Simulation summary

| Compound | Functional | Common logarithm of the specific contact resistance ρ$_{c}$ in Ω·cm² |
|---|---|---|
| sample 26 of the contact of amorphous Ti$_{0.50}$Si$_{0.50}$ on silicon with Si replaced by B at plane 4, site 1 (4 Si neighbours) | a tunnelling model on HSE06 with spin–orbit coupling | -9.03 |
| Al for Si in plane 1 (site 2, with 3 Ti and 4 Si as neighbours) at a contact of amorphous Ti0.62Si0.38 on Si, sample 2 | a tunnelling model on HSE06 with spin–orbit coupling | -8.76 |
| Ga for Si in the film (site 7, with 7 Ti and 3 Si as neighbours) at a contact of amorphous Ti0.50Si0.50 on Si, sample 6 | a tunnelling model on HSE06 with spin–orbit coupling | -8.23 |
| S substituting for Si in atomic layer 2 of the interface between amorphous Co$_{0.50}$Si$_{0.50}$ and Si (site 4, coordinated by 1 Co and 4 Si, sample 2) | a tunnelling model on HSE06 with spin–orbit coupling | -9.27 |
| substitutional As on Si site 1 (2 Ti and 4 Si neighbors) in the film of the amorphous Ti$_{0.50}$Si$_{0.50}$/Si contact (sample 6) | a tunnelling model on HSE06 with spin–orbit coupling | -9.33 |
| B substituting for Ge in the film of an amorphous Ti$_{0.50}$(Si,Ge)0.50 contact on Si$_{0.5}$Ge$_{0.5}$ (site 3, 5 Ti and 2 Ge neighbors, sample 3) | a tunnelling model on HSE06 with spin–orbit coupling | -8.74 |
| sample 2 of the contact of amorphous Ti$_{0.33}$Si$_{0.67}$ on silicon with Si replaced by In at plane 3, site 4 (4 Si neighbours) | a tunnelling model on HSE06 with spin–orbit coupling | -9.23 |
| As substituting for Si in atomic layer 1 of the interface between amorphous Co$_{0.50}$Si$_{0.50}$ and Si (site 1, coordinated by 1 Co and 3 Si, sample 2) | a tunnelling model on HSE06 with spin–orbit coupling | -8.87 |